SrCu₂O₃ (Pmmn) by optPBE-vdW -> average DOS within approximately ±0.4 eV of the Fermi level 0.304 states/eV per atom
Zr₂Mo₃Si₄ (P2₁/c) by OFR2 -> average DOS within approximately ±0.4 eV of the Fermi level 0.582 states/eV per atom
Hf2PtGe2 (C2/m) by MS-PBEl -> average DOS within approximately ±0.4 eV of the Fermi level 0.415 states/eV per atom
ZrCoCu₂ (I4/mmm), neutral Bᵢ, 36-atom host supercell by BEEF-vdW -> average DOS within approximately ±0.4 eV of the Fermi level 0.440 states/eV per atom
Hf6IrSb2 (P31m) by HSE12s -> average DOS within approximately ±0.4 eV of the Fermi level 0.466 states/eV per atom
Mg₂Au (Pnma), neutral Mg_{Au}, 24-atom host supercell by DFT (PBEsol) -> average DOS within approximately ±0.4 eV of the Fermi level 0.342 states/eV per atom
L12 CrNi₃ by vdW-DF2 -> average DOS within approximately ±0.4 eV of the Fermi level 1.396 states/eV per atom, spin polarization near the Fermi level 59.96 %, maximum local spin moment 2.264 μB
TiNb2Si2 (P4/mbm), Ge substituting for Si, 1 in 12 by rev-vdW-DF2 -> average DOS within approximately ±0.4 eV of the Fermi level 0.391 states/eV per atom
Pt3In4 (R-3m) by optB86b-vdW -> average DOS within approximately ±0.4 eV of the Fermi level 0.418 states/eV per atom
Ta2Mo3S10 (Cm) by HISS -> average DOS within approximately ±0.4 eV of the Fermi level 0.207 states/eV per atom
MgCrO₃ (R3̄) by DFT (PBEsol) -> average DOS within approximately ±0.4 eV of the Fermi level 0.502 states/eV per atom, spin polarization near the Fermi level 100 %, maximum local spin moment 1.752 μB
RuNi₈ (I4/mmm) by DFT (LDA) -> average DOS within approximately ±0.4 eV of the Fermi level 1.580 states/eV per atom, spin polarization near the Fermi level -27.43 %, maximum local spin moment 0.878 μB
Sr₃Ta₄O₁₂ (Im3̄), Zr_{Sr}, site fraction 1/6 by vdW-DF2 -> average DOS within approximately ±0.4 eV of the Fermi level 0.288 states/eV per atom
A15 Nb3Si (Pm-3n) by DFT (LDA) -> average DOS within approximately ±0.4 eV of the Fermi level 1.097 states/eV per atom
Mg₂Pd₄In₃ (P3̄m1), neutral Mg_{Pd} (8-fold site), 36-atom host supercell by hybrid DFT (HSE06) -> average DOS within approximately ±0.4 eV of the Fermi level 0.274 states/eV per atom
Ta₄VC₄ (I4/m) by DFT (PBEsol) -> average DOS within approximately ±0.4 eV of the Fermi level 0.395 states/eV per atom
Fr2HgF6 (Fm-3m), neutral Hg interstitial, 36-atom cell by DFT (r2SCAN) (remark: doubtful: the average over energy may be far from the value at the Fermi level itself, and can even change the other way) -> average DOS within approximately ±0.4 eV of the Fermi level 0.477 states/eV per atom
Nb₂WS₅Se (Cm) by r2SCAN+D3(BJ) -> average DOS within approximately ±0.4 eV of the Fermi level 0.574 states/eV per atom
CaCo2SiP (I4mm) by DFT (LDA) -> average DOS within approximately ±0.4 eV of the Fermi level 0.644 states/eV per atom
AuB (Fmmm) by LAK -> average DOS within approximately ±0.4 eV of the Fermi level 0.243 states/eV per atom
Ti4TaRu (C2/m), Hf substituting for Ti (next to 1 Ru), 1 in 24 by rev-vdW-DF2 -> average DOS within approximately ±0.4 eV of the Fermi level 1.183 states/eV per atom
Zr₃PdNiCuAl₃ (P6̄), neutral Ni_{Zr}, 27-atom host supercell by DFT (r2SCAN) -> average DOS within approximately ±0.4 eV of the Fermi level 0.607 states/eV per atom
Nb3W4 (R-3m) by DFT (r2SCAN) -> average DOS within approximately ±0.4 eV of the Fermi level 0.567 states/eV per atom
La₂Pt₄AuSn₃ (P4̄m2), neutral Pt_{La}, 30-atom host supercell by DFT (PBEsol) -> average DOS within approximately ±0.4 eV of the Fermi level 0.566 states/eV per atom